Calculated properties

With RPBE//r2SCAN+rVV10, we obtain for the reaction YH* + F* + SiH4(g) → YH2* + SiH3F(g) at a top Y atom (originally bonded to 3 O and 3 F) on fluorinated bixbyite Y2O3(111), with 3.1 F per nm² (1.94 nm² cell) (remark: not checked against measurements) a ΔE_rxn for the ligand-uptake step of 1.21 eV.
With rev-vdW-DF2, we obtain for the band of the wag of CH2 bonded to two C (one mode per cell) at the reacting site after the step Si-H* + Si(nPr)Cl3 → Si-Si(nPr)Cl2* + HCl on dimerized Si(100) slab (2×1 reconstruction, one terminal H per dimer atom) (simulation cell of 1.2 nm²) (remark: not checked against measurements; the product may have lower forms) an IR band intensity per simulation cell (electric field along the surface normal) of 0.3 km/mol.